Computed values

c-boron nitride, substitutional manganese impurity at the boron site, charge +2, spin 1, about Td symmetry, nucleus: Mn with 4 N at 1.73 Å, part of the defect and with the most spin by HSE (remark: transition-metal guests' couplings missed their lab check; the orbital term is left out, and may be large) → principal value of A(⁵⁵Mn) with the smallest absolute value -45.4 MHz, ⁵⁵Mn principal HFCC Aii (intermediate in magnitude) -45.4 MHz, A(⁵⁵Mn) principal value of largest magnitude -45.4 MHz, core-polarization (CP) term of the ⁵⁵Mn isotropic HFCC -272 MHz